First-principles data

formula, space group, case, functional, remark, average electron effective mass [m0]
α-V2O5, -, -1.5% biaxial strain in the (100) plane, DFT-PBE, -, 2.90
SrPbHf2O6, P4/mmm, -, vdW-DF-cx, doubtful, 0.84
Cs2SiF6, Fm-3m, at 5 GPa, DFT-PBEsol, -, 0.48
ordered MgSe0.25Te0.75, P3m1, -, DFT-PBE, -, 0.20